First-principles data

PET-OMat-S (machine-learned potential) predicts that Pt$_8$Sn intermetallic [#139] has a lowest optical phonon at the zone centre (negative if imaginary) of 74.91 cm⁻¹.
DFT (LDA) gives Si$_6$H$_{16}$O$_4$P$_2$ [#2] a hole mass (harmonic mean over directions) of 1.809 m_e.
DFT-PBEsol predicts that Sn$_2$GeC [#122] has a volume of 21 Å³/atom.
DFT-PBEsol gives LuNi$_2$ intermetallic [#227] (fixed ScNi$_2$ cell) a density of states within about 0.2 eV of the Fermi level of 0.549 states/eV per atom and a largest spin moment on one atom of 0.000 μB.
DFT-PBEsol gives Mn3Fe3Pt2Ni2 [P4mm] (at 3 GPa) a volume of 12 Å³/atom.
N12 predicts that the magnesium cadmium oxide MgCd$_3$O$_4$ [#65] (ordered, space group Immm) has a volume of 12 Å³/atom.
SevenNet-0 (machine-learned potential) gives the barium copper selenide BaCu$_4$Se$_3$ [#63] a bulk modulus of 50 GPa.
optB88-vdW gives HfPdNiGa [F-43m] (remark: doubtful: it includes the strain energy of another functional's geometry) a formation energy of -0.6 eV/atom.